First-principles data

Crystal  Space group  Functional  Remark  Enthalpy of mixing ΔH_mix from the Cm end members MgZn4Se3Te2 and MgZn4S3Te2 [meV per atom]
MgZn4Se2STe2  Cm  SCAN+rVV10  doubtful: it includes the strain energy of another functional's geometry  2.190